Simulation summary

* chromium(III) oxide chloride, two-dimensional crystal, uniaxial strain ε_yy = -0.5%, y in-plane and ⊥ shortest lattice vector: PET-OMat-S (machine-learned potential) energy relative to the unstrained cell 0.257 meV/atom, uniaxial stress, positive in tension -0.799 N/m
* scheelite-type lead tungsten oxide (I4_1/a, #88), ε = +1% along [001], all other strain components zero: v2-sregTM calculated smallest direct gap 3.628 eV; vs expt.: unstrained PbWO4 (scheelite, I41/a): band gap 3.9 eV
* monoclinic HgTcF6 (C2/m, #12), +1.12% [001]/[010] shear strain: r2SCAN+D3(BJ) (remark: doubtful: the average over energy may be far from the value at the Fermi level itself, and can even change the other way) density of states within about 0.2 eV of the Fermi level 1.426 states/eV per atom
* hexagonal Ba5Al6 (P-6m2, #187): PET-OMat-S (machine-learned potential) volume 32.7 Å³/atom
* tetragonal KLiCrO4 (I-4, #82): GGA-PBEsol (remark: doubtful) mean electron effective mass 4.72 m_e
* tetragonal Ni9ZnBi2 (P4/mmm, #123), keeping the Ni9ZnSb2 lattice: GGA-PBEsol transverse speed of sound in a polycrystal 2.708 km/s, elastic Debye temperature 395.9 K
* tetragonal CdScBi (P4/nmm, #129): HSE06 hybrid DFT calculated band gap 0.00 eV
* trigonal HfPd2O6 (P-31m, #162): HSE06 hybrid DFT formation energy -1.40 eV/atom
* monoclinic Rb2KI3Br6 (C2/m, #12): CAM-B3LYP calculated band gap 5.74 eV
* trigonal In4Al2SbAs5 (P3m1, #156): GAM shear modulus (Hill average) 26.02 GPa, Young's modulus (Hill average) 64.80 GPa, elastic constant C11 78.29 GPa, elastic constant C12 28.35 GPa, elastic constant C13 18.17 GPa, elastic constant C33 95.83 GPa
* Y2Cu2Ge (Cmmm): GGA-PBEsol formation energy -0.49 eV/atom
* orthorhombic Mg3MoN4 (Pmn2_1, #31), +0.75% (010) biaxial strain: HSE06 hybrid DFT volume 12.8 Å³/atom